Computed values

Formula  Symmetry  Case  Theory  Remark  Surface energy [J/m²]  measured
rhombohedral Mg2Zn3S5 (11-20) surface  #160  d_slab = 7.7 Å  DFT-PBEsol  -  0.52  -
zinc-blende CuCl  F-43m  (110) surface, 9.4 Å film  DFT (r2SCAN)  -  0.08  -
4H-Ag (0001) surface  -  d_slab = 11.7 Å  PET-MAD-S 1.6 (machine-learned potential)  -  0.91  Ag (Fm-3m): mean surface energy = 1.14 J/m²
CsNa2BO3  Pmmn  (100) surface, 11.7 Å film  DFT-PBE  -  0.54  -
orthorhombic PtPdGeSi (100) surface  #31  d_slab = 5.4 Å  PET-MAD-S 1.6 (machine-learned potential)  -  1.38  -
alpha-GeTe (11-20) surface  -  d_slab = 12.5 Å  RPBE  doubtful: it includes the strain energy of another functional's geometry  0.06  -
orthorhombic Ti2N2O (010) surface  #36  d_slab = 6.1 Å  MACE-MPA-0 (machine-learned potential)  -  1.23  -
tetragonal MgC2 (001) surface  #139  d_slab = 11.2 Å  PET-OMAD-S (machine-learned potential)  -  1.06  -